Computed values

compound, system, method, shortest bond from adsorbate O to surface Mo [Å], longest O-H bond length within the adsorbate [Å]
H₂O on Mo(321) with preadsorbed ethylbenzene (1.2 molecules/nm²), "1.67 nm² cell, PhEt: ethylbenzene", rev-vdW-DF2, 2.35, 1.00